We ran r2SCAN on Ti2Ta3B6 (space group Cmmm) and found that its bulk modulus is 276 GPa.